DFT results

compound  space group  theory  DOS at the Fermi level [per eV per atom]
CsAu3Ga2  Pnma  DFT (r2SCAN)  0.32
Ni4Pd5  Immm  DFT (r2SCAN)  0.96
Mg2In4Bi3  P-1  r²SCAN+rVV10  0.39
Hf3PdPt2Zn2Al  Amm2  DFT (r2SCAN)  0.45
KRa4F10  I4/m  DFT (r2SCAN)  1.12
ZrV4B2  Cmmm  DFT (r2SCAN)  0.51
Sc11Pt4In9  Cmmm  DFT (r2SCAN)  0.40
Sc6Mg2Fe  Amm2  DFT (r2SCAN)  0.93